ordered CdAs0.75P1.25 (No. 1) was studied in SevenNet-l3i5 (machine-learned potential), where its shear modulus (Hill average) equals 14.15 GPa, its Young's modulus (Hill average) equals 38.57 GPa, its highest zone-centre vibration of the computed cell equals 399.2 cm⁻¹, its energy of mixing from CdP2 and CdAs2 in the Pna21 structure equals 24.66 meV/atom, its Poisson's ratio (Hill average) equals 0.363 and its longitudinal speed of sound in a polycrystal equals 3.861 km/s.

Within DFT-HSE06, the (001) surface of ZnVO3 (No. 62) (5.0 Å thin film) is found to have a net moment of 0.20 μB per atom.

Ga3AsSb2 (No. 25) was studied in PBEsol+D3(BJ), where its calculated gap between filled and empty levels equals 0.023 eV.

Within PET-OMat-S (machine-learned potential), a lead-for-indium substitution (site 1 of 5) in In5AlAs2Sb4 (No. 6) (1 out of 10) is found to have a substitution energy of 0.72 eV.

Within PET-OMAD-S (machine-learned potential), the (110) surface of Pd8In (No. 139) (5.9 Å thin film) is found to have a surface energy of 1.77 J/m².

KCrS2 (No. 160) was studied in DFT-r2SCAN, where its largest spin moment on one atom equals 2.968 μB. Experimentally, KCrS2 (R-3m) has an ordered moment of 3.04 μB (for Cr, powder neutron diffraction).

Sr2RuH6 (No. 225) was studied in WC, where its energy of formation equals -0.75 eV per atom.

Within rVV10, Sb substituting for Se (site 1 of 4) in TaMoS2Se2 (P3m1) (1 in 12) is found to have a density of states within about 0.4 eV of the Fermi level of 0.545 states/eV per atom.

S substituting for Se (3-fold site) in Sb3Se4 (R-3m) (1 in 16) was studied in rVV10, where its substitution energy equals -0.10 eV.

Within rMS-RPBEl, a neutral missing tungsten atom (next to 4 Ta and 4 W) in Ta2Nb2W7Mo (No. 156) (36-atom simulation cell) is found to have a density of states within about 0.4 eV of the Fermi level of 0.579 states/eV per atom.

A niobium-for-tantalum substitution (site 2 of 2) in SrTa2V2O11 (No. 8) (1 out of 4) was studied in HISS, where its calculated widest gap near the Fermi level equals 4.888 eV and its calculated gap between filled and empty levels equals 4.888 eV.

A free-standing 2D crystal of WMo2S5Te (No. 8) (3L) was studied in r²SCAN+D3(BJ), where its mean distance to the nearest neighbour equals 2.432 Å, its height between the outermost atoms equals 16.57 Å and its mean spacing of the layers equals 6.514 Å.

MoSeTe (No. 186) was studied in DFT-PBEsol (remark: doubtful: it includes the strain energy of another functional's geometry), where its energy of formation equals -0.46 eV per atom.

A silver-for-palladium substitution (next to 2 Cu, 2 In and 8 Pd) in Pd6CuIn (No. 123) (1 out of 24) was studied in PET-MAD-S 1.6 (machine-learned potential), where its substitution energy equals 0.24 eV.

Within DFT-r2SCAN, ScTiCo2 (Fm-3m) (remark: doubtful) is found to have a volume of 14.4 Å³ per atom.

Within AM05, the (110) surface of VCo3Ga2 (P4/mmm) (7.6 Å film) (remark: doubtful: it includes the strain energy of another functional's geometry) is found to have a surface energy of 2.26 J/m².

The (11-20) surface of NiAgCu2In2 (No. 156) (6.6 Å thin film) was studied in HISS (remark: doubtful), where its density of states within about 0.2 eV of the Fermi level equals 0.299 states/eV per atom.

Within HSE12s, K2Ni3S4 (Fddd) is found to have a calculated band gap of 2.70 eV.

The (010) surface of In2B2PAs3 (No. 8) (5.6 Å thin film) was studied in HSE12s (remark: doubtful: it includes the strain energy of another functional's geometry), where its surface energy equals 0.32 J/m².

The (110) surface of Pb3SnSe3Te (No. 99) (9.4 Å thin film) was studied in DFT-HSE06, where its ionization potential equals 4.25 eV.

Within r²SCAN+D3(BJ), an yttrium-for-hafnium substitution in HfO2 (No. 29) (doped with 12.5% yttrium) is found to have a net spin moment of the cell of 1 μB and a largest spin moment on one atom of 0.238 μB.

The (001) surface of La4RuAu (No. 15) (12.2 Å thin film) was studied in DFT-r2SCAN, where its work function equals 2.56 eV.

Within DFT-PBEsol, Y3NbO7 (No. 20) is found to have a static permittivity of 27.1.

A neutral iodine interstitial in ordered CsBr0.6I0.4 (No. 12) (30-atom simulation cell) was studied in DFT-r2SCAN, where its largest shift of a host atom equals 0.739 Å.

Within HISS, a zirconium-for-niobium substitution in TaNb2W4Mo (No. 47) (1 out of 8) is found to have a density of states within about 0.4 eV of the Fermi level of 0.500 states/eV per atom.

Within SevenNet-0+D3(BJ) (machine-learned potential), a neutral missing antimony atom in Ba4SbTe2Br (No. 139) (40-atom simulation cell, with respect to the elemental phases) is found to have a defect formation energy of 1.24 eV.

Within DFT-r2SCAN, Zn substituting for Ga (next to 1 In, 1 S and 2 Se) in a sheet of InGa3Se3S (1 in 12) is found to have a net spin moment of the cell of 1 μB and a largest spin moment on one atom of 0.139 μB.

A neutral Zr vacancy in ZrWMoN2 (Cc) (30-atom cell) was studied in DFT-HSE06, where its density of states within about 0.4 eV of the Fermi level equals 0.298 states/eV per atom.

The (311) surface of fluorite-type PtAl2 (14.2 Å thin film) was studied in DFT-PBEsol, where its surface energy equals 1.87 J/m².

Within DFT-HSE06, a hydrogen-for-oxygen substitution (6-fold site) in Ca2Ga2O5 (No. 46) (1 out of 20) is found to have a calculated widest gap near the Fermi level of 4.248 eV and a calculated gap between filled and empty levels of 0.000 eV.

Within PET-MAD-S 1.6 (machine-learned potential), W6Si3CN2 (No. 3) is found to have a shear modulus (Hill average) of 122.5 GPa, a Young's modulus (Hill average) of 319.3 GPa, a highest zone-centre vibration of the computed cell of 659.5 cm⁻¹, an energy of mixing from W2SiN and W2SiC in the Pmm2 structure of -8.524 meV/atom, a Poisson's ratio (Hill average) of 0.303 and a longitudinal speed of sound in a polycrystal of 5.735 km/s.

Within DFT-PBEsol, LaIrRhSb2 (No. 129) is found to have an energy of formation of -0.77 eV per atom.